Computed values

Crystal; Case; Theory; Remark; Result
ABC-type thermal ALD of Ni2Al3 (A = Ni(acac)2, B = Al(CH3)3, C = H2) on Ni2Al3(10-11) with Al termination; doses: 10 Pa for 2 s then 100 Pa for 10 s then 100 Pa for 10 s, with 5 s purges, acac: acetylacetonate; a mean-field microkinetic model on r²SCAN+rVV10//rev-vdW-DF2 (worse than guessing on published processes); "this model missed its lab check; the precursor already loosens a ligand as it lands; the model has no sink for the precursor's carbon, so any that stays limits growth; saturation is unsure, as dense layers rebuild the surface; no growth of Ni2Al3, with solid C favoured; that may be false, as this functional puts deposition too far uphill; the co-reactant alone keeps depositing its own metal"; "net Al gain per ALD cycle at a substrate temperature of 300 °C 0.44 atoms/nm²; net Ni gain per ALD cycle at a substrate temperature of 300 °C 0.00 atoms/nm²"
thermal ALD of CuAl2 on Al/Cu-terminated θ-CuAl2(101) from Cu(P(CH3)3)Cp, then AlCl3, then H2; doses: 10 Pa for 2 s then 100 Pa for 10 s then 100 Pa for 10 s, with 5 s purges; a mean-field microkinetic model on r²SCAN+rVV10//rev-vdW-DF2 (worse than guessing on published processes); "this model missed its lab check; the precursor already loosens a ligand as it lands; the model has no sink for the precursor's carbon, so any that stays limits growth; saturation is unsure, as dense layers rebuild the surface; self-limited growth, off the film's composition"; "net Al gain per ALD cycle at a substrate temperature of 100 °C 0.00 atoms/nm²; net Cu gain per ALD cycle at a substrate temperature of 100 °C 3.0 atoms/nm²; net Al gain per ALD cycle at a substrate temperature of 300 °C 0.00 atoms/nm²; net Cu gain per ALD cycle at a substrate temperature of 300 °C 13 atoms/nm²; net Al gain per ALD cycle at a substrate temperature of 400 °C 0.00 atoms/nm²; net Cu gain per ALD cycle at a substrate temperature of 400 °C 11 atoms/nm²"
thermal ALD of ZrAl3 on Al-terminated D023-ZrAl3(110) from ZrCl4, then Al(N(CH3)2)3, then H2; doses: 10 Pa for 2 s then 100 Pa for 10 s then 100 Pa for 10 s, with 5 s purges; a mean-field microkinetic model on RPBE//rev-vdW-DF2 (worse than guessing on published processes); "this model missed its lab check; saturation is unsure, as dense layers rebuild the surface; no growth of ZrAl3, with solid ZrN favoured; that may be false, as this functional puts deposition too far uphill"; "net Al gain per ALD cycle at a substrate temperature of 100 °C 0.00 atoms/nm²; net Zr gain per ALD cycle at a substrate temperature of 100 °C 0.00 atoms/nm²"
thermal ALD of Al3Ta on Al-terminated Al3Ta(110) from Ta(N(CH3)2)5, then Al(N(CH3)2)3, then H2; doses: 10 Pa for 2 s then 100 Pa for 10 s then 100 Pa for 10 s, with 5 s purges; a mean-field microkinetic model on optB88-vdW//rev-vdW-DF2 (worse than guessing on published processes); "this model missed its lab check; the model has no sink for the precursor's carbon, so any that stays limits growth; no growth of Al3Ta, with solid C favoured; that may be false, as this functional puts deposition too far uphill; not yet steady"; net Al gain per ALD cycle at a substrate temperature of 400 °C 0.080 atoms/nm²
thermal ALD of CuAl on Al/Cu-terminated η2-CuAl(001) (axes b < c < a) from Cu(P(CH3)3)Cp, then AlH(CH3)2; doses: 10 Pa for 2 s then 100 Pa for 10 s, with 5 s purges; a mean-field microkinetic model on optB88-vdW//rev-vdW-DF2 (worse than guessing on published processes); "this model missed its lab check; the precursor already loosens a ligand as it lands; the model has no sink for the precursor's carbon, so any that stays limits growth; the cycles deposit an excess of the co-reactant's metal, off the film's composition, with solid C favoured; the amount may depend on the film's assumed reach; the co-reactant alone keeps depositing its own metal"; "net Al gain per ALD cycle at a substrate temperature of 200 °C 3900 atoms/nm²; net Cu gain per ALD cycle at a substrate temperature of 200 °C 29 atoms/nm²"
thermal ALD of CoAl onto the (110) surface of CoAl, Al/Co-terminated, from Co(N,N,N′,N′-tetramethylethylenediamine)Cl2, AlI3 and H2 in sequence; doses: 10 Pa for 2 s then 100 Pa for 10 s then 100 Pa for 10 s, with 5 s purges, tmeda: tetramethylethylenediamine; a mean-field microkinetic model on rev-vdW-DF2 (worse than guessing on published processes); "this model missed its lab check; the model has no sink for the precursor's carbon, so any that stays limits growth; by-products leave only because the model's crowding weakens their binding; self-limited growth, off the film's composition, with solid AlN favoured"; "net Al gain per ALD cycle at a substrate temperature of 200 °C 0.011 atoms/nm²; net Co gain per ALD cycle at a substrate temperature of 200 °C 0.50 atoms/nm²"
thermal ALD of NiAl on Al/Ni-terminated NiAl(110) from Ni(dmap)2, then Al(CH3)3, then H2; doses: 10 Pa for 2 s then 100 Pa for 10 s then 100 Pa for 10 s, with 5 s purges, dmap: 1-dimethylamino-2-propoxide; a mean-field microkinetic model on RPBE//rev-vdW-DF2 (worse than guessing on published processes); "this model missed its lab check; growth from the precursor alone may be false; the model has no sink for the precursor's carbon, so any that stays limits growth; saturation is unsure, as dense layers rebuild the surface; no growth of NiAl, with solid C favoured; that may be false, as this functional puts deposition too far uphill"; "net Al gain per ALD cycle at a substrate temperature of 200 °C 0.00 atoms/nm²; net Ni gain per ALD cycle at a substrate temperature of 200 °C 0.00 atoms/nm²; net Al gain per ALD cycle at a substrate temperature of 300 °C 0.00 atoms/nm²; net Ni gain per ALD cycle at a substrate temperature of 300 °C 0.00 atoms/nm²"